{"compound": "PdSn", "space_group": "Pnma", "method": "r²SCAN", "density of states within about 0.4 eV of the Fermi energy [states/eV per atom]": 0.254}
{"compound": "BaYZn4", "space_group": "C2/m", "method": "SG4", "density of states within about 0.4 eV of the Fermi energy [states/eV per atom]": 0.737}
{"compound": "AuInPd", "space_group": "F-43m", "method": "rSCAN", "density of states within about 0.4 eV of the Fermi energy [states/eV per atom]": 0.430}
{"compound": "InTa3B8", "space_group": "P6/mmm", "method": "r²SCAN", "density of states within about 0.4 eV of the Fermi energy [states/eV per atom]": 0.241}